crystal	space group	system	method	remark	result
rupture of the Mo–N bond of MoO2(OH)-NHMoO2OH (a molecular model of the oxidised surface of molybdenum nitride) by the OH⁻ anion in water	-	3 further explicit waters, etchant at 1 mol/L, hydrolysis	B3LYP-D4/C-PCM	this method missed its lab check; the metal has fewer neighbors than in many solids, so may react far more easily than its film; the metal may hold too few waters; ωB97M-V's barriers on metals are below measured ones; forms with a further bridge, which can be much lower, were left out	ΔG at 25 °C from the lower to the upper of the two points defining the ωB97M-V barrier 3.2 kJ mol⁻¹
a-InGaZnO4 (cooling rate 270 K/ps)	-	In atom (bonded to 6 O; 3.33 Å from the defect) at an O vacancy with one H 4.6 Å away (charge +1; as H on metal; the missing O was bonded to 1 In and 3 Zn; the metals nearest to the vacant site are Zn at 1.9 Å, Zn at 2.3 Å, In at 2.6 Å, Zn at 2.9 Å and Ga at 3.2 Å)	LAK on r²SCAN geometries	such values missed their lab check, which had only other elements; a learned potential made the glass; includes a lasting rearrangement of the glass	¹¹⁵In C_Q 274 MHz
zinc-blende gallium(III) phosphide	F-43m	Rh_Ga, in its lowest form at each charge	r²SCAN	not checked against measurements	charge-state +1 relaxation volume, Fermi level pinned to the valence band edge -3.1 Å^3; relaxation volume for q = +1, E_F at the CBM -6.2 Å^3; (dE_f/dε_∥)_min over orientations, (001) biaxial strain, tension positive, q = +1, E_F = E_VBM -16 meV/%; maximum dE_f/dε over defect orientations for biaxial tensile strain in the (001) plane, q = +1, E_F at the VBM 37 meV/%; minimum ∂E_form/∂ε over orientations, uniaxial tension along [110] with lateral relaxation, charge state +1, Fermi level at E_v -43 meV/%; max. dE_f/dε over orientations (uniaxial stress ∥ [110], tensile ε > 0, q = +1, E_F = E_VBM) 27 meV/%
CF2 on GaN(0001) with one in four top Ga atoms left bare and the other three H-capped	-	coverage 0.95 per nm², intact	HSE06-D3//r²SCAN+rVV10	not checked against measurements; the slab has an unscreened polarization field; at best metastable, as a reacted form is lower in r2SCAN+rVV10	energy of adsorption, negative when adsorption is favorable -1.19 eV
a free-standing (111) film of 5 cation layers cut from polar orthorhombic (Pca21) ZrO2	-	polar axis c, with 1 × (3 O replaced by 2 N) on each face per 46 Å² cell	r²SCAN+rVV10	not checked against measurements; includes the effect of the field from its faces' net charge	excess normal force per unit width per face along the 7.17 Å cell edge (positive in tension) 3.84 N/m; surface excess stress per side of the slab, at right angles to the 7.17 Å cell axis (negative if compressive) 1.78 N/m; magnitude of the excess shear stress per face along the 7.17 Å cell edge 0.35 N/m
unsupported 6-cation-layer ZrO2 (-111) slab cleaved from the monoclinic P21/c phase	-	bare, doped with 1 Ce for Zr per 44 Å² cell, dopants in the outermost cation layer	r²SCAN+rVV10	not checked against measurements	mean change on doping in the bond vectors of cation layer 1, counted from the face near the dopants 0.14 Å; mean change on doping in the bond vectors of cation layer 2, counted from the face near the dopants 0.03 Å; mean change on doping in the bond vectors of cation layer 3, counted from the face near the dopants 0.01 Å; mean change on doping in the bond vectors of cation layer 4, counted from the face near the dopants 0.00 Å; mean change on doping in the bond vectors of cation layer 5, counted from the face near the dopants 0.00 Å; mean change on doping in the bond vectors of cation layer 6, counted from the face near the dopants 0.01 Å
one added water molecule (whole or as two hydroxyls) in amorphous Ga-Zn oxide (Ga:Zn = 1:1)	-	mean over sites beside voids, Fermi level at the conduction band minimum, against water vapour	HSE06 (relaxed in HSE06)	a learned potential made the glass; not checked against measurements, and a related check on crystals missed; without dispersion	formation enthalpy, charge 0, dissociated into two hydroxyls -0.69 eV; ΔH_f, charge 0, as an intact molecule -0.34 eV
reaction Cu(hfac)(vtms)* → Cu(CF3C(O)CC(CF3)O)(vtms)* + H* on Al-terminated θ-CuAl2(001) precovered with 13.7 H per nm²	-	1.83 nm² cell, hfac: hexafluoroacetylacetonate, vtms: vinyltrimethylsilane, SiC5H12	harmonic transition-state theory on rev-vdW-DF2	this method missed its lab check on clean surfaces' barriers; the surface itself rearranges; the layer rearranges into a higher form than its reference, and a lower one may exist; it may split as it lands; the barrier may be far too high, as the path may not begin at the reactant's lowest pose; may include a further rebuilding of the surface; may be too fast, as any rise to the separated fragments isn't counted	decadic logarithm of the forward rate coefficient in s⁻¹ at 200 °C -18.1; decadic logarithm of the forward rate coefficient in s⁻¹ at 300 °C -12.6; decadic logarithm of the forward rate coefficient in s⁻¹ at 400 °C -8.8